DFT results

With optB86b-vdW on r²SCAN geometries, we obtain for dissolved Sn in MoP (P-6m2) (rich limits set by the pure elements or spontaneous vacancies, ignoring other compounds) (remark: not checked against measurements) a Q$_{int}$ (equilibrium, Mo-rich, from the most stable site) of 8.87 eV and a Q$_{int}$ (equilibrium, P-rich, from the most stable site) of 7.50 eV.
Calculations on dissolved Ni in RhSi (Pnma) (chemical-potential range limited by precipitation of the pure elements or by vacancies forming spontaneously, without other compounds as competing phases) with r²SCAN (remark: not checked against measurements) yield a Q$_{int}$ (equilibrium, Rh-rich, from the most stable site) of 2.17 eV and a Q$_{int}$ (equilibrium, Si-rich, from the most stable site) of 3.86 eV.
With r²SCAN, we obtain for dissolved Ru in NiSi$_2$ (Fm$\bar{3}$m) (chemical-potential range limited by precipitation of the pure elements or by vacancies forming spontaneously, without other compounds as competing phases) (remark: not checked against measurements) a Q$_{int}$ (equilibrium, Ni-rich, from the most stable site) of 5.57 eV and a Q$_{int}$ (equilibrium, Si-rich, from the most stable site) of 5.91 eV.
With optB86b-vdW on r²SCAN geometries, we obtain for dissolved Ir in TiSi2 (Cmcm) (rich limits set by the pure elements or spontaneous vacancies, ignoring other compounds) (remark: not checked against measurements) a Q$_{int}$ (equilibrium, Ti-rich, from the most stable site) of 5.24 eV and a Q$_{int}$ (equilibrium, Si-rich, from the most stable site) of 4.39 eV.
Calculations on dissolved Y in WN (Pm$\bar{3}$m) (chemical-potential range limited by precipitation of the pure elements or by vacancies forming spontaneously, without other compounds as competing phases) with RPBE on r²SCAN geometries (remark: not checked against measurements) yield a Q$_{int}$ (equilibrium, W-rich, from the most stable site) of 6.17 eV and a Q$_{int}$ (equilibrium, N-rich, from the most stable site) of 6.23 eV.
With PBEsol on r²SCAN geometries, we obtain for dissolved Mo in ZrC (Fm-3m) (rich limits set by the pure elements or spontaneous vacancies, ignoring other compounds) (remark: not checked against measurements) a Q$_{int}$ (equilibrium, Zr-rich, from the most stable site) of 8.42 eV and a Q$_{int}$ (equilibrium, C-rich, from the most stable site) of 9.39 eV.
With RPBE on r²SCAN geometries, we obtain for dissolved W in Ni$_3$Si (Pm$\bar{3}$m) (chemical-potential range limited by precipitation of the pure elements or by vacancies forming spontaneously, without other compounds as competing phases) (remark: not checked against measurements) a Q$_{int}$ (equilibrium, Ni-rich, from the most stable site) of 6.02 eV and a Q$_{int}$ (equilibrium, Si-rich, from the most stable site) of 4.80 eV.
With r²SCAN, we obtain for dissolved Ga in VN (P$\bar{6}$m2) (chemical-potential range limited by precipitation of the pure elements or by vacancies forming spontaneously, without other compounds as competing phases) (remark: not checked against measurements) a Q$_{int}$ (equilibrium, V-rich, from the most stable site) of 7.70 eV and a Q$_{int}$ (equilibrium, N-rich, from the most stable site) of 10.41 eV.
Calculations on dissolved Sb in TiN (Fm-3m) (rich limits set by the pure elements or spontaneous vacancies, ignoring other compounds) with PBEsol on r²SCAN geometries (remark: not checked against measurements) yield a Q$_{int}$ (equilibrium, Ti-rich, from the most stable site) of 10.05 eV and a Q$_{int}$ (equilibrium, N-rich, from the most stable site) of 12.59 eV.
Calculations on dissolved Cr in NbN (P$\bar{6}$m2) (chemical-potential range limited by precipitation of the pure elements or by vacancies forming spontaneously, without other compounds as competing phases) with PBEsol on r²SCAN geometries (remark: not checked against measurements) yield a Q$_{int}$ (equilibrium, Nb-rich, from the most stable site) of 8.63 eV and a Q$_{int}$ (equilibrium, N-rich, from the most stable site) of 11.29 eV.
With r²SCAN, we obtain for dissolved Ru in TaN (P$\bar{6}$2m) (chemical-potential range limited by precipitation of the pure elements or by vacancies forming spontaneously, without other compounds as competing phases) (remark: not checked against measurements; may not be converged with the cell's size; this route is in doubt) a Q$_{int}$ (equilibrium, Ta-rich, from the most stable site) of 7.01 eV and a Q$_{int}$ (equilibrium, N-rich, from the most stable site) of 9.71 eV.
With r²SCAN, we obtain for dissolved Cd in TaC (Fm-3m) (rich limits set by the pure elements or spontaneous vacancies, ignoring other compounds) (remark: not checked against measurements) a Q$_{int}$ (equilibrium, Ta-rich, from the most stable site) of 10.78 eV and a Q$_{int}$ (equilibrium, C-rich, from the most stable site) of 11.41 eV.
With r²SCAN, we obtain for dissolved Ag in HfC (Fm-3m) (rich limits set by the pure elements or spontaneous vacancies, ignoring other compounds) (remark: not checked against measurements) a Q$_{int}$ (equilibrium, Hf-rich, from the most stable site) of 7.09 eV and a Q$_{int}$ (equilibrium, C-rich, from the most stable site) of 5.64 eV.